Computed values

r2SCAN+rVV10 + harmonic transition-state theory on rescaled rev-vdW-DF2 geometries and vibrations gives out-diffusion of boron at the (100) face of rhodium (1.7 B atoms/nm², from its most stable site up to 2.15 Å deep to that on the surface) (remark: not checked against measurements) a log₁₀ rate constant (s⁻¹) at 200 °C of 11.7, a log₁₀ rate constant (s⁻¹) at 300 °C of 12.0 and a log₁₀ rate constant (s⁻¹) at 400 °C of 12.2.
transition-state theory on r2SCAN+rVV10 gives the reaction Si-O + H2S → Si-SH + H-O of one molecule with one Si-O bond in non-crystalline SiO2 with 1 mol of OH per 6 mol of Si (simulation cell Si36O75H6) (at one 1.61 Å bond picked for a low product, with the attacked Si bonded to 4 O, and the leaving O to 2 Si at an angle of 141° to the bond) (remark: not checked against measurements; the glass is a bond-switching model; may be several orders of magnitude too high; no tunnelling or back reaction) a base-10 logarithm of the unimolecular rate constant in s⁻¹ for reaction of the pre-reactive complex at 25 °C of -18.0 and a log10 of the rate in s⁻¹, normalized per bond, at the equilibrium gas loading for 1 bar and 25 °C of -21.5.
transition-state theory on r2SCAN+rVV10 gives the reaction Sn-O + H2O → Sn-OH + H-O of one molecule with one Sn-O bond in amorphous SnO2 (at one 2.22 Å bond picked as typical, with the attacked Sn bonded to 7 O, and the leaving O to 3 Sn at angles of 113° and 139° to the bond) (remark: not checked against measurements; a learned potential made the glass; other bonds change too; the search is unsure in glasses with a metal; the attacked bond doesn't fully break; no tunnelling or back reaction) a base-10 logarithm of the unimolecular rate constant in s⁻¹ for reaction of the pre-reactive complex at 400 °C of 3.1, a log10 of the rate in s⁻¹, normalized per bond, at the equilibrium gas loading for 1 bar and 400 °C of -10.8, a base-10 logarithm of the unimolecular rate constant in s⁻¹ for reaction of the pre-reactive complex at 900 °C of 7.6 and a log10 of the rate in s⁻¹, normalized per bond, at the equilibrium gas loading for 1 bar and 900 °C of -4.1.
transition-state theory on ωB97M(2)//PBE0-D3(BJ) with Lindemann falloff gives the gas-phase reaction Zn(C2H5)2 → ZnH(C2H5) + C2H4 (remark: the same calculation in ωB97M-V missed its lab check on main-group rates) a log₁₀ of the unimolecular rate constant k_uni (s⁻¹) at 300 °C in 100 Pa of N2 of -5.0.
rev-vdW-DF2 + harmonic transition-state theory predicts that inward migration of nitrogen at the Co/Si-terminated (100) surface of CoSi (1.3 N atoms/nm², from its most stable site up to 2.15 Å deep to that 2.15 to 4.3 Å deep) (remark: not checked against measurements; a lower route may have been missed) has a log₁₀ rate constant (s⁻¹) at 200 °C of -4.7, a log₁₀ rate constant (s⁻¹) at 300 °C of -1.6 and a log₁₀ rate constant (s⁻¹) at 400 °C of 0.6.
RPBE + harmonic transition-state theory on rescaled rev-vdW-DF2 geometries and vibrations gives inward diffusion of H at the Si-terminated ZrSi2(021) surface (axes c < a < b, 1.6 H atoms/nm², from its most stable site on the surface to that up to 2.58 Å deep, no tunneling) (remark: not checked against measurements) a log₁₀ rate constant (s⁻¹) at 200 °C of 3.4, a log₁₀ rate constant (s⁻¹) at 300 °C of 5.1 and a log₁₀ rate constant (s⁻¹) at 400 °C of 6.2.
rev-vdW-DF2 + harmonic transition-state theory predicts that out-diffusion of fluorine at the (111) face of molybdenum (the most weakly bound atom of an adsorbed layer of 9.7 F atoms/nm² (5 per cell), with the others left on the surface, from its most stable site 2.15 to 4.3 Å deep to that up to 2.15 Å deep) (remark: not checked against measurements; metastable, as a structure with another adatom moved lies lower) has a log₁₀ rate constant (s⁻¹) at 200 °C of 10.5, a log₁₀ rate constant (s⁻¹) at 300 °C of 10.9 and a log₁₀ rate constant (s⁻¹) at 400 °C of 11.3.
BEEF-vdW + harmonic transition-state theory on rescaled rev-vdW-DF2 geometries and vibrations gives inward migration of N at the PtSi(011) surface with Si termination (axes b < a < c, 1.3 N atoms/nm², from its most stable site up to 2.37 Å deep to that 2.37 to 4.73 Å deep) (remark: not checked against measurements; a whole plane shifted sideways, so it may depend on the slab's size) a log₁₀ rate constant (s⁻¹) at 200 °C of -0.9, a log₁₀ rate constant (s⁻¹) at 300 °C of 1.5 and a log₁₀ rate constant (s⁻¹) at 400 °C of 3.3.
RPBE + harmonic transition-state theory on rescaled rev-vdW-DF2 geometries and vibrations predicts that inward diffusion of F at the Si-terminated tetragonal WSi2(112) surface (the most weakly bound atom of an adsorbed layer of 4.8 F atoms/nm² (4 per cell), with the others left on the surface, from its most stable site on the surface to that up to 2.15 Å deep) (remark: not checked against measurements; the saddle leads to a state with another adatom moved) has a log₁₀ rate constant (s⁻¹) at 200 °C of -44.3, a log₁₀ rate constant (s⁻¹) at 300 °C of -34.5 and a log₁₀ rate constant (s⁻¹) at 400 °C of -27.6.
transition-state theory on r2SCAN+rVV10 predicts that the reaction Mg-O + NH3 → Mg-NH2 + H-O of one molecule with one Mg-O bond in MgSiO3 (amorphous) (at one 2.09 Å bond picked as typical, with the attacked Mg bonded to 5 O, and the leaving O to 1 Si and 3 Mg at angles of 91°, 95° and 104° to the bond) (remark: not checked against measurements; a learned potential made the glass; other bonds change too; may be several orders of magnitude too high; the search is unsure in glasses with a metal; includes the molecule's move from another atom, where it may react more easily; rough, as the saddle's unstable mode wasn't resolved; a higher saddle may lie on the way; no tunnelling or back reaction) has a base-10 logarithm of the unimolecular rate constant in s⁻¹ for reaction of the pre-reactive complex at 25 °C of 3.9.
rev-vdW-DF2 + harmonic transition-state theory predicts that inward diffusion of O at the Ru(10-11) surface (the most weakly bound atom of an adsorbed layer of 10.6 O atoms/nm² (7 per cell), with the others left on the surface, from its most stable site on the surface to that up to 2.15 Å deep) (remark: not checked against measurements) has a log₁₀ rate constant (s⁻¹) at 200 °C of -15.2, a log₁₀ rate constant (s⁻¹) at 300 °C of -10.3 and a log₁₀ rate constant (s⁻¹) at 400 °C of -6.9.
rev-vdW-DF2 + harmonic transition-state theory gives outdiffusion of sulfur at the IrSi(011) surface with Si termination (axes b < a < c, 1.3 S atoms/nm², from its most stable site up to 2.15 Å deep to that on the surface) (remark: not checked against measurements; metastable, as a structure with a displaced host atom lies over 1 eV lower; a whole plane shifted sideways, so it may depend on the slab's size; a lower route may have been missed; the saddle leads to a state with a displaced host atom) a log₁₀ rate constant (s⁻¹) at 200 °C of 8.7, a log₁₀ rate constant (s⁻¹) at 300 °C of 9.5 and a log₁₀ rate constant (s⁻¹) at 400 °C of 10.0.